Within B3LYP-D4/C-PCM, the second intermediate in the aqueous cleavage of the Ga-O bond of Ga(OH)2(H2O)-OSi(OH)3 (a cluster model of a silicate of Ga) by H3PO4 (3 further explicit waters, etchant at 1 mol/L, a path on which the metal first binds the new group; at this point: with the bond whole and a new group other than water on the metal) is found to have an internuclear distance of the scissile Ga–O bond to the leaving group of 1.883 Å.